Hf3Zr3TaN8 (space group No. 166); vdW-DF-cx; density of states within about 0.4 eV of the Fermi energy 0.288 states/eV per atom
Be12Ti (space group No. 12), neutral missing Be atom (10-fold site), 26 atoms per supercell; DFT (r2SCAN); density of states within about 0.4 eV of the Fermi energy 0.207 states/eV per atom
ZrTa3Ir4Si4 (space group No. 6); r2SCAN+D3(BJ); density of states within about 0.4 eV of the Fermi energy 0.377 states/eV per atom
Ba2SrPd4Sn3 (space group No. 115); HISS; density of states within about 0.4 eV of the Fermi energy 0.473 states/eV per atom
RhAgP2O8 (space group No. 12); DFT (r2SCAN); density of states within about 0.4 eV of the Fermi energy 0.423 states/eV per atom; spin polarisation near the Fermi level -21.22 %; largest local spin magnetic moment μ_spin 0.440 Bohr magnetons
AlB2-type ScB2 (space group P6/mmm), V substituting for Sc, 1 in 8; LAK; density of states within about 0.4 eV of the Fermi energy 0.233 states/eV per atom
HfZr6N7 (space group No. 12), neutral missing Zr atom (site 1 of 3), 28 atoms per supercell; DFT (PBEsol); density of states within about 0.4 eV of the Fermi energy 0.282 states/eV per atom
Ti2Se (space group No. 12); MGGAC; density of states within about 0.4 eV of the Fermi energy 0.807 states/eV per atom
PtNb2Se6 (space group C2/m); DFT (r2SCAN); density of states within about 0.4 eV of the Fermi energy 0.181 states/eV per atom
Ta4CrFe3 (space group No. 123), neutral missing Fe atom (site 1 of 2), 32 atoms per supercell; r2SCAN+rVV10; density of states within about 0.4 eV of the Fermi energy 0.743 states/eV per atom; spin polarisation near the Fermi level 23.86 %; net spin magnetisation per cell 10.34 Bohr magnetons; largest local spin magnetic moment μ_spin 1.664 Bohr magnetons
Mn3VCr3Ru (space group No. 47); DFT (r2SCAN) (remark: doubtful); density of states within about 0.4 eV of the Fermi energy 0.454 states/eV per atom; spin polarisation near the Fermi level 72.25 %; highest zone-center phonon frequency of the computed cell 277.7 1/cm; largest local spin magnetic moment μ_spin 3.526 Bohr magnetons
Ti2WAl (space group Fm-3m), Zr substituting for Ti, 1 in 16; DFT (PBEsol); density of states within about 0.4 eV of the Fermi energy 0.677 states/eV per atom
TiSnPt2Se8 (space group P-1); r2SCAN+SOC; density of states within about 0.4 eV of the Fermi energy 0.228 states/eV per atom
aluminum; r2SCAN+rVV10 (remark: doubtful: the k-mesh, or the interpolation on it, may be too coarse); density of states within about 0.4 eV of the Fermi energy 0.378 states/eV per atom
TaRhNiCu (space group I-4m2); DFT (r2SCAN); density of states within about 0.4 eV of the Fermi energy 0.429 states/eV per atom
Pb2Sn3HgTe6 (space group No. 2); hybrid DFT (HSE06); density of states within about 0.4 eV of the Fermi energy 0.251 states/eV per atom
Ag7Cu (space group No. 225); hybrid DFT (HSE06); density of states within about 0.4 eV of the Fermi energy 0.229 states/eV per atom
Zr6B3N2 (space group No. 12); DFT (r2SCAN); density of states within about 0.4 eV of the Fermi energy 0.384 states/eV per atom
Ti6CSb (space group R-3); SG4; density of states within about 0.4 eV of the Fermi energy 0.853 states/eV per atom
ScNiSn (space group No. 62); DFT (LDA); density of states within about 0.4 eV of the Fermi energy 0.592 states/eV per atom
4Ha-tantalum diselenide, substitutional O impurity at the Se site (site 3 of 4), dopant: O, 12.5%; HSEsol; density of states within about 0.4 eV of the Fermi energy 0.549 states/eV per atom
AgP2F12, sheet; DFT (LDA) (remark: doubtful: the average over energy may be far from the value at the Fermi level itself, and can even change the other way); density of states within about 0.4 eV of the Fermi energy 0.220 states/eV per atom
Sc4AuZnGa2 (space group R-3m), neutral Ga vacancy, 32-atom cell; hybrid DFT (HSE06); density of states within about 0.4 eV of the Fermi energy 0.482 states/eV per atom
AgZn2GaO4 (space group No. 121), substitutional Ca impurity at the Ag site, substituted fraction x = 1/4; DFT (PBEsol); density of states within about 0.4 eV of the Fermi energy 0.045 states/eV per atom